Calculated properties

r2SCAN linear response, Monte Carlo predicts that TiOCl [Pmmn, orthorhombic] has a linear-response Néel temperature T_N of 29 K.